Simulation summary

Formula  Case  Functional  Remark  Result
cleavage of the Ge-N bond by aqueous F⁻ in the Ge(OH)3-NH2 cluster model of an oxidized Ge nitride surface  associative pathway, 3 additional explicit waters, etchant concentration 1 mol/L  LC-ωPBE-D3(BJ)/SMD//B3LYP-D4  this method missed its lab check  Gibbs energy barrier at 25 °C (largest rise from the reactants or any minimum reached first) 46.1 kJ/mol; log10 of the Eyring rate per bond in s⁻¹ (25 °C, 1 mol/L of etchant) 4.7
In–O bond-breaking step in the wet etching of In2O3 (modeled by the In(OH)2(H2O)-OIn(OH)2(H2O) cluster) by CH3COOH(aq)  3 additional explicit waters, etchant concentration 1 mol L⁻¹, via initial coordination of the entering ligand to the metal, not the lowest route located  ωB97M-V/SMD//B3LYP-D4  this method missed its lab check; the metal has fewer neighbors than in many solids, so may react far more easily than its film; the metal may hold too few waters; ωB97M-V's barriers on metals are below measured ones; forms with a further bridge, which can be much lower, were left out  Gibbs energy barrier at 25 °C (largest rise from the reactants or any minimum reached first) 43.6 kJ/mol
oxidation of the Si-Ge bond in the SiGe cluster model Si(GeH3)2(OH)-GeH3 by aqueous peracetic acid  +3 explicit H2O, 1 M etchant, 1-step oxidation, alternative to the lowest route found  ωB97M-V/C-PCM//B3LYP-D4  this method missed its lab check; ωB97M-V's barriers for Ge and SiGe are far above those from measured etch rates  Gibbs energy barrier at 25 °C (largest rise from the reactants or any minimum reached first) 109.3 kJ/mol
aqueous cleavage of the Si-O bond of SiF3-OPO(OH)2 (a cluster model of phosphosilicate glass) by F⁻  associative pathway, 3 additional explicit waters, etchant concentration 1 mol/L  PBE0-D3(BJ)/SMD//B3LYP-D4  this method missed its lab check  Gibbs energy barrier at 25 °C (largest rise from the reactants or any minimum reached first, even off the path) 32.6 kJ/mol; log10 of the Eyring rate per bond in s⁻¹ (25 °C, 1 mol/L of etchant) 7.1
F⁻-mediated splitting of SiF3-OSi(OH)3 (SiO2 model cluster) at its Si–O bond under aqueous conditions  associative pathway, 3 additional explicit waters, etchant concentration 1 mol/L  DLPNO-CCSD(T)/CBS//B3LYP-D4 plus ωB97M-V/SMD solvation  this method missed its lab check  Gibbs energy barrier at 25 °C (largest rise from the reactants or any minimum reached first) 57.0 kJ/mol; log10 of the Eyring rate per bond in s⁻¹ (25 °C, 1 mol/L of etchant) 2.8
breaking of the Si-N bond in a cluster model of SiCN, Si(NH2)3-N(CH3)SiH3, on reaction with HF in the aqueous phase  associative alternative to the lowest reaction path identified, at 1 M etchant with 3 more explicit waters  ωB97M-V/SMD//B3LYP-D4  this method missed its lab check; ωB97M-V's Si-N barriers are far below those from measured etch rates  Gibbs energy barrier at 25 °C (largest rise from the reactants or any minimum reached first) 52.0 kJ/mol
H2PO4⁻-assisted hydrolysis of the Si–N bond in Si(NHSiH3)2(OH)-NHSiH3 (a silicon nitride cluster model) in aqueous solution  associative pathway, 3 additional explicit waters, etchant concentration 1 mol/L  r2SCAN-D4/SMD//B3LYP-D4  this method missed its lab check; ωB97M-V's Si-N barriers are far below those from measured etch rates  Gibbs energy barrier at 25 °C (largest rise from the reactants or any minimum reached first) 71.5 kJ/mol; log10 of the Eyring rate per bond in s⁻¹ (25 °C, 1 mol/L of etchant) 0.3
scission of the Si-N bond of Si(NHSiH3)2(OH)-NHSiH3 (a Si3N4 model cluster) by H2PO4⁻ in aqueous solution  associative alternative to the lowest reaction path identified, at 1 M etchant with 3 more explicit waters  r2SCAN-D4/SMD//B3LYP-D4  this method missed its lab check; ωB97M-V's Si-N barriers are far below those from measured etch rates  Gibbs energy barrier at 25 °C (largest rise from the reactants or any minimum reached first) 54.6 kJ/mol
Ge(GeH3)(OH)2-H oxidation at the Ge-H bond (Ge cluster model, oxidant: HO2⁻, solvent: water)  +3 explicit H2O, 1 M etchant, 1-step oxidation, alternative to the lowest route found  PBE0-D3(BJ)/SMD//B3LYP-D4  this method missed its lab check; ωB97M-V's barriers for Ge and SiGe are far above those from measured etch rates  Gibbs energy barrier at 25 °C (largest rise from the reactants or any minimum reached first) 100.9 kJ/mol
breaking of the Si–C bond in Si(OH)3-CH2SiH3 (model cluster for SiC or SiCO) by aqueous HF  3 extra explicit H2O, [etchant] = 1 M, dissociative mechanism  PBE0-D3(BJ)/SMD//B3LYP-D4  this method missed its lab check  Gibbs energy barrier at 25 °C (largest rise from the reactants or any minimum reached first) 148.8 kJ/mol; log10 of the Eyring rate per bond in s⁻¹ (25 °C, 1 mol/L of etchant) -13.3
aqueous oxidation of the Si-Si bond of SiH2(OH)-SiH2BH3⁻ (a cluster model of boron-doped silicon) by H2O2  multistep oxidation in 1 M etchant with 3 extra explicit solvent waters  ωB97M-V/SMD//B3LYP-D4  this method missed its lab check  Gibbs energy barrier at 25 °C (largest rise from the reactants or any minimum reached first) 124.4 kJ/mol; log10 of the Eyring rate per bond in s⁻¹ (25 °C, 1 mol/L of etchant) -9.0; log10 of the second-order Eyring rate constant per bond in L mol⁻¹ s⁻¹ (25 °C, dilute limit) -9.0
Ge–Ge bond cleavage in the SiGe cluster model Ge(SiH3)2(OH)-GeH3 by HF2⁻ in aqueous solution  plus 3 explicit H2O, etchant conc. 1 M, proceeding directly with no adduct on a path other than the lowest found  ωB97M-V/C-PCM//B3LYP-D4  this method missed its lab check; ωB97M-V's barriers for Ge and SiGe are far above those from measured etch rates  Gibbs energy barrier at 25 °C (largest rise from the reactants or any minimum reached first) 146.0 kJ/mol